crystal, space group, case, functional, remark, result
Tl₂SiF₆, "Fm3̄m, No. 225", -, DFT-PBEsol, -, directionally averaged hole effective mass (harmonic mean) 1.130 m_e
ordered Si₀.₅Sn₀.₅, "P3m1, No. 156", -1% biaxial strain in the (0001) plane, DFT (LDA), -, directionally averaged hole effective mass (harmonic mean) 0.151 m_e; strain energy per atom 2.623 meV atom⁻¹; average in-plane stress (σ_xx + σ_yy)/2 (tensile > 0) -1.657 GPa
Sr₂HfPbO₆, "P4/mmm, No. 123", -, DFT-PBEsol, doubtful, directionally averaged hole effective mass (harmonic mean) 1.361 m_e
InAl₃PAs₃, "Pm, No. 6", "-2.4% uniaxial strain along [001], other dimensions held", PBE+D4, -, directionally averaged hole effective mass (harmonic mean) 0.255 m_e
Ga3Al3AsP5, P1, -, DFT-PBE, -, directionally averaged hole effective mass (harmonic mean) 0.259 m_e
TiPtS₄, "C2/m, No. 12", -, r²SCAN+rVV10, -, directionally averaged hole effective mass (harmonic mean) 0.815 m_e
LaYHf₂O₇, "Imma, No. 74", -, DFT-PBEsol, doubtful, directionally averaged hole effective mass (harmonic mean) 0.751 m_e
ScAlN2, Cm, -1.5% uniaxial strain along [001], DFT-PBEsol, -, directionally averaged hole effective mass (harmonic mean) 0.902 m_e
CsCu₂Br₃, "Cmcm, No. 63", +0.5% uniaxial strain along [010], DFT (r2SCAN), -, directionally averaged hole effective mass (harmonic mean) 2.079 m_e; strain energy per atom -0.005 meV atom⁻¹; uniaxial normal stress (compression negative) 0.055 GPa
LiAlTi₂O₆, "Pmm2, No. 25", at 3 GPa, DFT-PBE, doubtful, directionally averaged hole effective mass (harmonic mean) 2.340 m_e
LuGaAl₂O₆, "R3, No. 146", +1.2% biaxial strain in the (10-10) plane, PBE+D3, doubtful, directionally averaged hole effective mass (harmonic mean) 2.916 m_e
CdSnMgO₃, "P4mm, No. 99", at 2 GPa, DFT (r2SCAN), -, directionally averaged hole effective mass (harmonic mean) 0.641 m_e
WMoSe4, P-6m2, -, GLLB-SC, -, directionally averaged hole effective mass (harmonic mean) 0.925 m_e
willemite-II Si3N4, I-43d, +2.4% biaxial strain in the (111) plane, DFT-PBEsol, doubtful, directionally averaged hole effective mass (harmonic mean) 1.201 m_e
GaAl2Sb3, I-4m2, -1% uniaxial strain along [001], DFT-PBEsol, -, directionally averaged hole effective mass (harmonic mean) 0.118 m_e; strain energy per atom 0.504 meV atom⁻¹; uniaxial normal stress (compression negative) -0.535 GPa
Ga₂NbSbO₈, "Cm, No. 8", on the lattice of Al2NbSbO8, DFT (r2SCAN), doubtful, directionally averaged hole effective mass (harmonic mean) 5.991 m_e